DFT results

Formula & Space group & Method & Volume [Å³/atom] \\
\hline
Sc$_{3}$TeSe & P2$_{1}$/m, #11 & SevenNet-0 (machine-learned potential) & 22 \\